Calculated properties

Crystal	Theory	Remark	Surface-diffusion hop rate per path, lowest-barrier direction, 25 °C [s⁻¹]	Surface-diffusion hop rate per path, lowest-barrier direction, 100 °C [s⁻¹]	Surface-diffusion hop rate per path, lowest-barrier direction, 250 °C [s⁻¹]	Surface-diffusion hop rate per path, lowest-barrier direction, 400 °C [s⁻¹]
Fe monomer on Ir(100)	transition-state theory on PBEsol with r²SCAN+rVV10's prefactor	the same calculation in r2SCAN+rVV10 missed its lab check on barriers	9.6e-06	0.034	380	66000